Computed values

A neutral Ag vacancy in YScAgIn [F-43m] (32 atoms per supercell, pure elements as reference) was studied in HSE06 hybrid DFT (remark: doubtful: it includes the strain energy of another functional's geometry), where its defect formation enthalpy ΔH_f equals 1.23 eV.

Pb substituting for Cu in LaCuZr2N4 [P21/m] (1 in 4) was studied in HSE06 hybrid DFT (remark: doubtful: it includes the strain energy of another functional's geometry), where its substitution energy E_sub equals 4.31 eV.

Within AM05, Ga24Al8AsN27P4 [P3m1] is found to have a N(E) within ~0.4 eV of E_F of 0.045 states/eV per atom.

Within HSE06 hybrid DFT, a (10-10)-oriented surface of Sc6MoAs2 [P-62m] (18.8 Å thin film) (remark: doubtful: it includes the strain energy of another functional's geometry) is found to have an E_surf of 1.02 J/m².

Within vdW-DF, a (100)-oriented surface of AuAg8 [I4/mmm] (17.2 Å thin film) (remark: doubtful: it includes the strain energy of another functional's geometry) is found to have an E_surf of 0.97 J/m².

Ag5Cu3 [R3m] was studied in GGA-PBEsol, where its formation energy from the elements equals 0.09 eV atom⁻¹.

Within r2SCAN meta-GGA, Ta4MnNb5Ni2 [C2/m] is found to have a formation energy from the elements of 0.08 eV atom⁻¹.

Gd2Pd4Si3Ge [Amm2] was studied in SevenNet-0 (machine-learned potential), where its bulk modulus equals 122 GPa.

Within GGA-PBEsol, Sc2CrC2 [C2/m] is found to have a bulk modulus of 140 GPa.

A neutral Co-on-Hf antisite (6-fold site) in Hf3Co4Si4 [Immm] (33 atoms per supercell, pure elements as reference) was studied in GGA-PBEsol, where its defect formation enthalpy ΔH_f equals 3.22 eV.

Rh3NiAl4 [P4/mmm] was studied in vdW-DF-C09, where its N(E) within ~0.4 eV of E_F equals 0.366 states/eV per atom.

A (010)-oriented surface of In3Al2NP4 [Cm] (5.9 Å thin film) was studied in DFT-LDA, where its VBM depth below vacuum equals 5.53 eV.